crystal; symmetry; case; measured; theory; result
AlN₃SiSr(100) surface; P2₁, no. 4; -; -; HSE06, as a correction to r²SCAN; "IP_HSE06 3.98 eV; HSE06 electron affinity -0.66 eV"
Ba₂₄Mo₇NbO₄₈; P1, no. 1; -; -; DFT-r2SCAN; "ρ 6.15 g/cm^3; energy relative to competing phases 11 meV atom⁻¹; E_coh per atom 5.71 eV/atom"
Ca₂F₂O₂; C2/m, no. 12; -; -; r²SCAN+rVV10; "ρ 3.23 g/cm^3; energy relative to competing phases 8 meV atom⁻¹; E_coh per atom 5.22 eV/atom"
Bi₂S₂Se(0001) surface; R3̄m, no. 166; -; -; r²SCAN+rVV10; specific surface energy 0.14 J m-2
KPd5Sb3; Cmcm; (001) surface; -; DFT-r2SCAN; WF 3.13 eV
chalcopyrite silver gallium ditelluride; -; -; formation enthalpy = -140.2 kJ/mol; r²SCANh; E_f -0.39 eV/atom
As₂CaO₆(101̄1) surface; P3̄1m, no. 162; -; -; HSE06, as a correction to r²SCAN; "HSE06 electron affinity 3.27 eV; HSE06 E_vac − E_VBM at the most stable surface 9.13 eV"
FeB-type hafnium monosilicide; Pnma, no. 62; -; -; r²SCAN+rVV10; compression modulus 162 GPa
Cu₃GeTe₄; I4̄2m, no. 121; -; -; r²SCAN+rVV10; calculated band gap Eg 0.00 eV
Zr2Zn3Ga; R-3m; -; -; DFT-r2SCAN; "maximum magnetic moment on an individual atom 0.57 μ_B; μ0M 0.00 T; magnitude of the spin polarisation P at the Fermi energy 0.00 %; energy gain of the FM state over the most stable alternative spin configuration -17 meV per magnetic atom"
HfSbTi(210) surface; Pnma, no. 62; -; -; DFT-r2SCAN; specific surface energy 1.31 J m-2
AlCoFe₃(112̄0) surface; R3̄m, no. 166; -; -; DFT-r2SCAN; WF 4.70 eV